Simulation summary

vdW-DF gives Zr$_\text{Mg}^{0}$ in cubic Mg-Zr-Pd-Zn compound MgZrPdZn (F$\bar{4}$3m, No. 216) (32-atom cell, from the pure elements) (remark: doubtful: it includes the strain energy of another functional's geometry) a ΔE$_f$ of 1.1 eV.